compound & space group & case & theory & remark & result \\
\hline
IrNi5 & Cm & - & HSE06 hybrid DFT & - & density of states within about 0.2 eV of the Fermi energy 0.366 states/eV per atom; degree of spin polarisation around E$_{F}$ -11.45 %; largest single-site spin moment (m$_{max}$) 1.099 Bohr magnetons \\
TiNb2V & F-43m & (110) surface, 4.5 Å film & r2SCAN meta-GGA & - & surface formation energy 2.0 J/m2 \\
HfGa$_{2}$ intermetallic & Cmmm, No. 65 & (010) face, 12.7 Å thick film & r2SCAN meta-GGA & - & nearest-neighbor distance averaged over all atoms 2.763 Å; film thickness t from the outermost nuclear positions 10.83 Å; shortest interatomic distance d$_{min}$ 2.718 Å \\
Fe$_{2}$Al intermetallic & I4/mmm, No. 139 & (110) face, 10.1 Å thick film & r2SCAN meta-GGA & - & net spin moment 1.7 μ_B/atom \\
Mg2Rh & P-62m & (10-10) surface, 6.5 Å film & PET-OMat-S (machine-learned potential) & - & surface formation energy 1.2 J/m2 \\
AgCu$_{7}$ intermetallic & P4/mmm, No. 123 & (110) face, 7.4 Å thick film & r2SCAN+D3(BJ) & doubtful: it includes the strain energy of another functional's geometry & surface formation energy 2.0 J/m2 \\
Sr$_{2}$MnZnO$_{2}$S$_{2}$ & Cm, No. 8 & Hg$_{\mathrm{Zn}}$, site fraction 1/4 & r2SCAN+rVV10 & - & net magnetic moment of the simulation cell (spin only) 0.000 Bohr magnetons; largest single-site spin moment (m$_{max}$) 3.894 Bohr magnetons \\
iridium palladium telluride IrPd$_{2}$Te$_{6}$ & P$\bar{3}$1m, No. 162 & (10$\bar{1}$0) face, 6.2 Å thick film & r2SCAN meta-GGA & - & density of states within about 0.2 eV of the Fermi energy 0.741 states/eV per atom \\
Mg$_{3}$Y$_{2}$Au$_{4}$ intermetallic & P$\bar{3}$m1, No. 164 & (10$\bar{1}$0) face, 8.2 Å thick film & r2SCAN+SOC & doubtful: it includes the strain energy of another functional's geometry & surface formation energy 1.1 J/m2 \\
yttrium gold silicide YAuSi & P6$_{3}$mc, No. 186 & (11$\bar{2}$0) face, 6.4 Å thick film & DFT (PBEsol) & - & theoretical bandgap energy 0.0 eV \\
FePt8 & - & (100) film, about 8 Å thick ({110} on the underlying cubic axes), with Cu for the outermost Pt & DFT (PBEsol) & - & density of states within about 0.2 eV of the Fermi energy 0.706 states/eV per atom; degree of spin polarisation around E$_{F}$ -18.61 %; largest single-site spin moment (m$_{max}$) 3.201 Bohr magnetons \\
MnCo$_{3}$Ga$_{4}$ intermetallic & P4/mmm, No. 123 & (110) face, 7.9 Å thick film & r2SCAN meta-GGA & - & net spin moment 0.6 μ_B/atom \\